Computed values

α-quartz O2Si (space group P3221), interstitial Li atom next to a Ge-for-Si substitution, charge 0, spin 1/2, about C1 symmetry, nucleus: O with 1 Si at 1.61 Å, 1 Li at 1.83 Å and 1 Ge at 2.01 Å, 2.01 Å from the atom with the most spin; PBEsol on HSE06 geometries (remark: this charge is never the stable one); isotropic ¹⁷O hyperfine coupling a -144 MHz; axial ¹⁷O hyperfine coupling b (A∥ = a + 2b) -30.2 MHz; quadrupole coupling eQVzz/h of ¹⁷O -3.34 MHz; net spin on the atom (in its Voronoi cell) 0.194 electrons